{"formula": "Se–Mo pair (neutral atoms, isolated)", "case": "pair energy minus the sum of the isolated-atom energies, lowest state found", "xc": "scalar-relativistic r²SCAN", "remark": "not checked against measurements", "interaction energy (1.3 Å apart) [eV]": 45.76, "interaction energy (1.4 Å apart) [eV]": 28.63, "interaction energy (1.5 Å apart) [eV]": 17.02, "interaction energy (1.6 Å apart) [eV]": 9.431, "interaction energy (1.8 Å apart) [eV]": 1.165, "interaction energy (2 Å apart) [eV]": -2.197}
{"formula": "an isolated pair of neutral Sr and I atoms", "case": "lowest electronic state found, relative to the separate atoms", "xc": "scalar-relativistic MP2", "remark": "not checked against measurements", "interaction energy (1.5 Å apart) [eV]": 45.47, "interaction energy (1.6 Å apart) [eV]": 32.28, "interaction energy (1.8 Å apart) [eV]": 15.58, "interaction energy (2 Å apart) [eV]": 6.365, "interaction energy (2.2 Å apart) [eV]": 1.348, "interaction energy (2.4 Å apart) [eV]": -1.301}
{"formula": "an isolated pair of neutral K and Pb atoms", "case": "lowest electronic state found, relative to the separate atoms", "xc": "scalar-relativistic MP2", "remark": "not checked against measurements; lacks spin-orbit coupling, which matters here", "interaction energy (2.8 Å apart) [eV]": -0.943}
{"formula": "an isolated pair of neutral Ag and Tl atoms", "case": "lowest electronic state found, relative to the separate atoms", "xc": "scalar-relativistic MP2", "remark": "not checked against measurements; lacks spin-orbit coupling, which matters here", "interaction energy (1.2 Å apart) [eV]": 136.9, "interaction energy (1.3 Å apart) [eV]": 89.95, "interaction energy (1.4 Å apart) [eV]": 58.46, "interaction energy (1.5 Å apart) [eV]": 37.56, "interaction energy (1.6 Å apart) [eV]": 23.68, "interaction energy (1.8 Å apart) [eV]": 8.496}
{"formula": "an isolated pair of neutral B and K atoms", "case": "lowest electronic state found, relative to the separate atoms", "xc": "scalar-relativistic PBE0", "remark": "not checked against measurements", "interaction energy (2.2 Å apart) [eV]": -0.478}
{"formula": "Al–Au pair (neutral atoms, isolated)", "case": "pair energy minus the sum of the isolated-atom energies, lowest state found", "xc": "scalar-relativistic Hartree-Fock", "remark": "not checked against measurements", "interaction energy (2 Å apart) [eV]": -0.300}
{"formula": "Cu–Lu pair (neutral atoms, isolated)", "case": "pair energy minus the sum of the isolated-atom energies, lowest state found", "xc": "scalar-relativistic LDA", "remark": "not checked against measurements", "interaction energy (1.4 Å apart) [eV]": 18.25, "interaction energy (1.5 Å apart) [eV]": 10.62, "interaction energy (1.6 Å apart) [eV]": 5.849, "interaction energy (1.8 Å apart) [eV]": 0.652, "interaction energy (2 Å apart) [eV]": -1.726, "interaction energy (2.2 Å apart) [eV]": -2.760}
{"formula": "Ca–Ru pair (neutral atoms, isolated)", "case": "pair energy minus the sum of the isolated-atom energies, lowest state found", "xc": "scalar-relativistic Hartree-Fock", "remark": "not checked against measurements", "interaction energy (2 Å apart) [eV]": 2.970}